DFT results

- Ag<sub>2</sub>MnCr<sub>2</sub>S<sub>6</sub> in C2/m: HLE16 highest spin moment of any atom 3.949 μB
- Hg4ZnSe2Te3 in R3m: PET-MAD-S 1.6 (machine-learned potential) bulk modulus B<sub>0</sub> 43 GPa
- ordered Si<sub>0.5</sub>Ge<sub>0.5</sub> in R3, cobalt incorporated on the silicon sublattice (Co<sub>Si</sub>) (site 3 of 4), 1 out of 24: N12-SX total spin moment m<sub>s</sub> of the cell 1 μB, highest spin moment of any atom 1.377 μB
- Sc<sub>4</sub>CSe<sub>2</sub>S in Cmmm: HSE06 hybrid DFT atomic volume 17.8 Å^3/atom
- KNO2 in P21/c, (001) surface, 6.7 Å film: HSE12s E<sub>vac</sub> − E<sub>CBM</sub> 1.45 eV
- BaSr<sub>4</sub>Ca<sub>8</sub>(001) surface in C2/m, 16.4 Å thick layer: DFT (PBEsol) electron work function 2.54 eV
- Co<sub>4</sub>NiSi<sub>5</sub> in P4/m, neutral antisite nickel on the silicon sublattice (Ni<sub>Si</sub>) (8-fold site), 30 atoms per supercell, pure elements as reference: PET-OMat-S (machine-learned potential) defect formation enthalpy ΔH<sub>f</sub> -0.99 eV
- ordered PdIn<sub>0.5</sub>Ga<sub>0.5</sub>(110) surface in P4/mmm, 8.7 Å thick layer: HSE06 hybrid DFT density of electronic states g(E) within roughly 0.2 eV on either side of the Fermi level 0.310 states/eV per atom
- MnIrSi<sub>2</sub> in C2/m: PBEsol+DMFT largest paramagnetic-state d-shell local moment at long times 0.069 μB, largest instantaneous d-electron local moment 1.738 μB, quasiparticle mass enhancement 1.145
- Cr<sub>2</sub>AgS<sub>4</sub> in I4<sub>1</sub>/amd, neutral silver interstitial (Ag<sub>i</sub>), cell size N<sub>atoms</sub> = 28: r2SCAN meta-GGA density of electronic states g(E) within roughly 0.4 eV on either side of the Fermi level 0.366 states/eV per atom, degree of spin polarisation around E<sub>F</sub> 60.98 %, total spin moment m<sub>s</sub> of the cell 21.23 μB, highest spin moment of any atom 2.875 μB
- Mg<sub>2</sub>CdY<sub>3</sub>Cu<sub>3</sub> in Amm2: HSE06 hybrid DFT bulk modulus B<sub>0</sub> 62 GPa
- chromium monophosphide (CrP) in I4<sub>1</sub>md: PBEsol+DMFT largest paramagnetic-state d-shell local moment at long times 0.347 μB, largest instantaneous d-electron local moment 1.885 μB, quasiparticle mass enhancement 1.349
- HfZr<sub>4</sub>C<sub>4</sub>N in I4/mmm: DFT (PBEsol) ΔE<sub>f</sub> -1.16 eV/atom
- MoGeO2 in R-3m, (11-20) surface, 4.2 Å film: r²SCAN+rVV10 specific surface energy 1.49 J/m2
- Cs2BaCd2S4 in C2/m: DFT (PBEsol) bulk modulus B<sub>0</sub> 23 GPa
- Co5Cu2 in R-3m, (11-20) surface, 4.9 Å film: DFT (PBEsol) electron work function 4.51 eV
- ScPdAuAg in I-4m2: PET-MAD-S 1.6 (machine-learned potential) (remark: doubtful: it relaxed to a cell whose proportions differ from the given one's by over 8%) G<sub>H</sub> 42.23 GPa, Hill Young's modulus E<sub>H</sub> 112.7 GPa, c<sub>11</sub> 148.0 GPa, c<sub>12</sub> 80.79 GPa, c<sub>13</sub> 103.0 GPa, c<sub>33</sub> 156.4 GPa
- NaAlP<sub>2</sub>S<sub>6</sub> in Fdd2, arsenic incorporated on the sulfur sublattice (As<sub>S</sub>) (site 2 of 3), 1 out of 24: DFT-LDA total spin moment m<sub>s</sub> of the cell 1 μB, highest spin moment of any atom 0.755 μB
- InGa<sub>5</sub>P<sub>4</sub>As<sub>2</sub> in C222, neutral gallium vacancy (V<sub>Ga</sub>) (site 2 of 3), 24 atoms per supercell, pure elements as reference: DFT-LDA (remark: doubtful: it includes the strain energy of another functional's geometry) defect formation enthalpy ΔH<sub>f</sub> 3.82 eV
- AlB<sub>6</sub>N<sub>7</sub> in C2, neutral aluminum vacancy (V<sub>Al</sub>), cell size N<sub>atoms</sub> = 56: r2SCAN meta-GGA calculated maximum bandgap in the neighbourhood of the Fermi energy 3.151 eV, calculated E<sub>gap</sub> (HOMO-LUMO) 1.198 eV
- ordered MnAl<sub>2.5</sub>Ga<sub>0.5</sub> in Cmmm: r2SCAN meta-GGA net magnetization 0.49 μB/atom
- Y<sub>2</sub>Cu<sub>4</sub>GaAl<sub>3</sub> in C222, zinc incorporated on the aluminum sublattice (Zn<sub>Al</sub>) (4-fold site), 1 out of 9: MACE-MPA-0 (machine-learned potential) energy of substitution 0.47 eV
- Ir<sub>2</sub>Co<sub>4</sub>Ni in Imm2: r2SCAN meta-GGA net magnetization 1.44 μB/atom
- dimolybdenum carbide (Mo<sub>2</sub>C) in Pnnm, neutral molybdenum vacancy (V<sub>Mo</sub>), supercell of 24 atoms, under molybdenum-rich conditions: DFT-LDA (remark: doubtful: it includes the strain energy of another functional's geometry) defect formation enthalpy ΔH<sub>f</sub> 3.24 eV